Computed values

| Compound | Case | Method | Remark | Isotropic Ga-69 hyperfine coupling of the atom with the most spin (charge state 0) [MHz] |
|---|---|---|---|---|
| V_As near the interface of coherently strained In0.5Ga0.5P on GaAs(001) | 4.9 Å into the GaAs from interface 1, site bonded to 4 Ga | HSE06 | one site in one model; this method missed its lab check | 1827.0 |